First-principles data

| formula | system | theory | remark | binding energy (positive if bound) relative to interstitial H 4.9 Å into the amorphous In2O3, Fermi level at the VBM of amorphous In2O3 [eV] |
|---|---|---|---|---|
| substitutional Cu on an In site with added H near the amorphous HfO2/amorphous In2O3 interface | 3.2 Å into the amorphous In2O3 from interface 1 | HSE06 | one site in one model; includes a wider rearrangement of the stack; not checked against measurements | -0.60 |